DFT results

HSE06 (partly with r²SCAN force constants) + T-matrix predicts that a Ni_C center in 4H-silicon carbide (4H, C(k) site, neutral charge state) (remark: not checked against measurements; from a small supercell, whose images affect the defect strongly) has a lowest resonant phonon-scattering frequency, sharp or broad, from the scattering phase shifts of 3.8 THz.